1. S5SeW3, ultrathin sheet: Stillinger-Weber (force field) (remark: doubtful: the cell and its end members may not have kept one structure) enthalpy of mixing from the two-dimensional end members WS2 and WSe2 of the same structure type 4.853 meV/atom
2. SSe5W3, ultrathin sheet: SevenNet-0 (machine-learned potential) (remark: doubtful: the cell and its end members may not have kept one structure) enthalpy of mixing from the two-dimensional end members WS2 and WSe2 of the same structure type 1.871 meV/atom